Computed values

CuRuMo2 (P4mm, #99), (110) face, thickness t = 4.5 Å by SOGGA -> work function 4.6 eV
Ni3Nb (P63/mmc, #194), (0001) face, thickness t = 8.5 Å by r²SCAN+rVV10 -> work function 4.9 eV
layered perovskite Sr2RuO4 (I4/mmm), K substituting for Sr, 1 in 10 by HSE06 -> density of states within about 0.4 eV of the Fermi level 0.355 states/eV per atom
TiCa6O8 (Fm-3m, #225), neutral interstitial Cu, 30-atom supercell by PBEsol+U -> calculated widest gap near the Fermi level 2.062 eV, calculated gap between filled and empty levels 0.000 eV